DFT results

DFT-HSE06 gives a substitutional yttrium dopant (Y_Si) in diamond cubic silicon (charge 0, spin 1/2, about C1 symmetry, nucleus: Si with 3 Si at 2.32 to 2.35 Å and 1 Y at 2.80 Å, part of the defect and with the most spin) (remark: sensitive to the k-mesh; rough, as it's sensitive to the k-mesh; the isotropic part lacks core polarization) a weakest principal silicon-29 hyperfine coupling of -263 MHz, a ²⁹Si A-tensor principal component of second-largest magnitude of -263 MHz and a ²⁹Si A-tensor eigenvalue of greatest magnitude of -387 MHz.